First-principles data

When Ca on Hf's site next to S on O's site in monoclinic HfO2 (P21/c) (in its lowest form at each charge) is calculated with HSE06 (remark: not checked against measurements), the lowest principal value of the elastic dipole (positive if it expands the crystal) (charge -2, Fermi level at the valence band top) is 2.7 eV, the middle principal value of the elastic dipole (positive if it expands the crystal) (charge -2, Fermi level at the valence band top) is 21.0 eV and the highest principal value of the elastic dipole (positive if it expands the crystal) (charge -2, Fermi level at the valence band top) is 33.4 eV.
We ran harmonic transition-state theory on optB88-vdW//rev-vdW-DF2 on the reaction Al(acac)I* → Al(acac)* + I* on Al/Cu-terminated θ-CuAl2(101) (acac: acetylacetonate) (remark: the same calculation in rev-vdW-DF2 missed its lab check on barriers) and found that its log10 of the forward rate constant in s⁻¹ (200 °C) is 8.7, its log10 of the forward rate constant in s⁻¹ (300 °C) is 9.7, its log10 of the forward rate constant in s⁻¹ (400 °C) is 10.4 and its log10 of the backward rate constant in s⁻¹ (300 °C, per site at unit coverages) is 13.1.
When an ordered monolayer of the carboxylic acid C7H6O2 (R-COOH → RCOO* + H*, R = phenyl, H* on a surface anion) on clean (10-10) facet of AlN is calculated with r2SCAN+rVV10 on rev-vdW-DF2 geometries (remark: not checked against measurements; a small difference, which magnifies errors), the reaction energy per added molecule (on going from 2.59 to 3.24 per nm², negative if favourable) is -5.3 eV and the reaction energy per added molecule (on going from 3.24 to 4.32 per nm², negative if favourable) is -2.9 eV.
When a substitutional Hf impurity at the Al site complexed with an O vacancy in corundum (alumina) (charge -1, spin 1, about C1 symmetry) is calculated with HSE06 (remark: the ground state is unsure), the net spin on all the Al atoms is 0.52 electrons, the net spin on all the Hf atoms is 0.97 electrons and the net spin on all the O atoms is 0.51 electrons.